| Compound | System | Theory | Remark | Singlet energy relative to the triplet (without ZPE) [eV] |
|---|---|---|---|---|
| gaseous MoH2F3⁺ | triplet, rearranged, cation of: trifluorodihydridomolybdenum | r²SCAN-D4//ωB97X-D3(BJ) | the singlet is spin-contaminated, so the true gap is probably about twice this | 0.36 |